First-principles data

monoclinic InGa2BN4 (Cm), P = 10 GPa by DFT-PBEsol -> hole mass (harmonic mean over directions) 0.480 m_e
tetragonal SrCaTiSnO6 (I-4), (100) plane strained biaxially by -1.5%, remaining dimensions unchanged by DFT (LDA) (remark: doubtful) -> hole mass (harmonic mean over directions) 2.086 m_e